Computed values

LaRh6Si4 (P-6m2, #187)
functional: DFT-r2SCAN
lowest intraband plasma frequency over all polarization directions: 3.25 eV
free-carrier plasma frequency along the direction where it is highest: 3.78 eV
root mean square Fermi velocity: 4.64 10⁵ m/s
product of bulk resistivity and electron mean free path: 20.4 10⁻¹⁶ Ω m²
best-axis ρλ product: 17.6 10⁻¹⁶ Ω m²
resistivity times electron mean free path along the axis where the product is largest: 22.2 10⁻¹⁶ Ω m²